At the GGA-PBE level, MoHfTi2C4 [P2/m] (uniaxial strain ε = +2.4% along [001]) shows a N(E) within ~0.2 eV of EF of 0.396 states/eV per atom, an E(ε) − E(0) of 8.726 meV/atom and a tension-positive uniaxial stress of 10.58 GPa.
According to LDA, CdLiF3 [Pm-3m] has a formation energy of -2.22 eV/atom.
At the GGA-PBEsol level, Al2BiLaO6 [I-42m] (fixed LaYAl2O6 cell) shows a calculated minimum direct energy gap of 2.666 eV.
According to GGA-PBEsol, Pd6Si2Ge [P-62m] has a cell volume per atom of 14.2 Å³ per atom.